Computed values

[ωB97M-V//ωB97X-D3(BJ)] the gas-phase dissociative electron attachment e⁻ + BiPh → Bi + Ph⁻ (remark: not checked against measurements): 0 K thermochemical limit for the reaction = 1.20 eV
[r2SCAN-D4//ωB97X-D3(BJ)] gas-phase DEA reaction IrOCl2 + e⁻ → IrOCl + Cl⁻ (remark: not checked against measurements): 0 K thermochemical limit for the reaction = -0.28 eV
[B2GP-PLYP-D3(BJ)//ωB97X-D3(BJ)] electron-induced loss of a singly charged bromine cation from gas-phase SiHBr2I leaving neutral SiHBrI and 2 free electrons (remark: not checked against measurements): 0 K thermochemical limit for the reaction = 15.43 eV
[PBE0-D3(BJ)//ωB97X-D3(BJ)] gas-phase dissociative ionization e⁻ + ZnH(vinyl) → ZnH + C2H3⁺ + 2 e⁻ (remark: not checked against measurements): 0 K thermochemical limit for the reaction = 12.01 eV
[r2SCAN-D4//ωB97X-D3(BJ)] gas-phase dissociative electron attachment e⁻ + HfCp(NH2) → HfCp⁻ + NH2 (remark: not checked against measurements): 0 K thermochemical limit for the reaction = 3.88 eV
[CCSD(T)//ωB97X-D3(BJ)] the gas-phase dissociative electron attachment e⁻ + MgI(NH2) → Mg(NH2) + I⁻ (remark: not checked against measurements): 0 K thermochemical limit for the reaction = 0.55 eV
[B2GP-PLYP-D3(BJ)//ωB97X-D3(BJ)] gas-phase dissociative electron attachment e⁻ + GaH(OtBu) → GaH⁻ + OtBu (remark: not checked against measurements): 0 K thermochemical limit for the reaction = 2.49 eV
[ωB97M-V//ωB97X-D3(BJ)] the gas-phase ion-pair formation e⁻ + CrH2 → CrH⁺ + H⁻ + e⁻ (remark: not checked against measurements): 0 K thermochemical limit for the reaction = 8.90 eV
[B2GP-PLYP-D3(BJ)//ωB97X-D3(BJ)] electron-induced loss of a singly charged chlorine cation from gas-phase AlCl(NCO) leaving neutral Al(NCO) and 2 free electrons (remark: not checked against measurements): 0 K thermochemical limit for the reaction = 15.95 eV
[PBE0-D3(BJ)//ωB97X-D3(BJ)] O⁻ formation from gaseous HfOCl2 by electron-induced ion-pair dissociation, leaving HfCl2⁺ (remark: not checked against measurements): 0 K thermochemical limit for the reaction = 13.20 eV
[ωB97M-V//ωB97X-D3(BJ)] gas-phase dissociative ionization e⁻ + Mo(iPr)Cl5 → MoCl5⁺ + iPr + 2 e⁻ (remark: not checked against measurements; far from the other functionals): 0 K thermochemical limit for the reaction = 9.92 eV
[r2SCAN-D4//ωB97X-D3(BJ)] gas-phase dissociative ionization e⁻ + AlH(iBu) → Al(iBu) + H⁺ + 2 e⁻ (remark: not checked against measurements): 0 K thermochemical limit for the reaction = 15.89 eV
[PBE0-D3(BJ)//ωB97X-D3(BJ)] gas-phase DEA reaction PdCl2 + e⁻ → PdCl + Cl⁻ (remark: not checked against measurements): 0 K thermochemical limit for the reaction = -1.15 eV
[PBE0-D3(BJ)//ωB97X-D3(BJ)] gas-phase dissociative electron attachment e⁻ + CoEt(CO)3 → Co(CO)3 + C2H5⁻ (remark: not checked against measurements; the double hybrid and the other functionals disagree): 0 K thermochemical limit for the reaction = 2.03 eV
[B2GP-PLYP-D3(BJ)//ωB97X-D3(BJ)] the gas-phase dissociative ionization e⁻ + GeMe(SiH3) → Ge(SiH3) + CH3⁺ + 2 e⁻ (remark: not checked against measurements): 0 K thermochemical limit for the reaction = 12.39 eV
[CCSD(T)//ωB97X-D3(BJ)] gas-phase electron-impact dissociative ionization e + IrH2Cl2 → IrH2Cl⁺ + Cl + 2e (remark: not checked against measurements): 0 K thermochemical limit for the reaction = 12.46 eV